CaAg2In (P63/mmc, no. 194), (10-10)-oriented surface, 12.3 Å film; SOGGA (remark: doubtful: it includes the strain energy of another functional's geometry); surface energy γ: 1.08 J/m2
LuBiO4 (P21/c, no. 14), (100)-oriented surface, 7.6 Å film; SevenNet-0 (machine-learned potential); surface energy γ: 0.89 J/m2
Pt4Ni3Ga (I4/mmm), (100) surface, 3.8 Å film; HSE06 (remark: doubtful: it includes the strain energy of another functional's geometry); surface energy γ: 1.86 J/m2
HfTaGe (P4/nmm), (001) surface, 14.8 Å film; r2SCAN+SOC; surface energy γ: 2.22 J/m2
Sr4Zn (I4/m), (101) surface, 11.2 Å film; BEEF-vdW (remark: doubtful: it includes the strain energy of another functional's geometry); surface energy γ: 0.52 J/m2
Hf2MnB2 (P4/mbm, no. 127), (101)-oriented surface, 5.8 Å film; HSE06 (remark: doubtful: it includes the strain energy of another functional's geometry); surface energy γ: 2.75 J/m2
La3CSb (P63/mmc), (10-10) surface, 6.0 Å film; HISS (remark: doubtful: it includes the strain energy of another functional's geometry); surface energy γ: 0.53 J/m2
Y2Rh2Zn (C2/c, no. 15), (010)-oriented surface, 5.3 Å film; PBEsol; surface energy γ: 1.48 J/m2
MgAg8In2 (C2/m), (100) surface, 14.3 Å film; r²SCAN; surface energy γ: 0.86 J/m2
Sc2RuZn4 (P4/nmm, no. 129), (100)-oriented surface, 10.0 Å film; HSE06 (remark: doubtful: it includes the strain energy of another functional's geometry); surface energy γ: 1.46 J/m2
TaCo3 (P63/mmc, no. 194), (0001)-oriented surface, 8.2 Å film; r²SCAN; surface energy γ: 2.38 J/m2
MgY3Pd2CuAl2 (Amm2, no. 38), (110)-oriented surface, 7.5 Å film; PET-MAD-S 1.6 (machine-learned potential); surface energy γ: 1.49 J/m2
YTaIr2Sb2 (Pmn21, no. 31), (110)-oriented surface, 12.0 Å film; r2SCAN+rVV10 (remark: doubtful: it includes the strain energy of another functional's geometry); surface energy γ: 2.08 J/m2
TaCoNiSi3 (R3m, no. 160), (11-20)-oriented surface, 9.6 Å film; PBEsol; surface energy γ: 2.17 J/m2
SrScP (P4/nmm, no. 129), (100)-oriented surface, 4.2 Å film; HSE06 (remark: doubtful: it includes the strain energy of another functional's geometry); surface energy γ: 0.73 J/m2
La2RhAl4Ge2 (I4/mmm, no. 139), (100)-oriented surface, 8.5 Å film; r2SCAN+SOC (remark: doubtful: it includes the strain energy of another functional's geometry); surface energy γ: 1.22 J/m2
CrAsTe (Pca21, no. 29), (100)-oriented surface, 6.3 Å film; PET-OMat-S (machine-learned potential); surface energy γ: 0.55 J/m2
RaSr2S3 (P-3m1, no. 164), (11-20)-oriented surface, 8.7 Å film; PET-MAD-S 1.6 (machine-learned potential); surface energy γ: 0.78 J/m2
ScRhCuAl (F-43m, no. 216), (110)-oriented surface, 8.7 Å film; LDA (remark: doubtful: it includes the strain energy of another functional's geometry); surface energy γ: 1.62 J/m2
NiHfAs2 (P4/nmm), (100) surface, 7.6 Å film; HISS (remark: doubtful: it includes the strain energy of another functional's geometry); surface energy γ: 1.52 J/m2
PuRu2Si2 (I4/mmm), (100) surface, 4.1 Å film; HSE06 (remark: doubtful: it includes the strain energy of another functional's geometry); surface energy γ: 2.30 J/m2
AuAl (I4/mcm, no. 140), (110)-oriented surface, 12.3 Å film; r²SCAN; surface energy γ: 0.77 J/m2
MgNb2Ir3 (P4/mmm, no. 123), (101)-oriented surface, 11.3 Å film; r2SCAN+SOC (remark: doubtful: it includes the strain energy of another functional's geometry); surface energy γ: 2.46 J/m2
TaRh (P2/m, no. 10), (001)-oriented surface, 11.3 Å film; r2SCAN+SOC; surface energy γ: 2.34 J/m2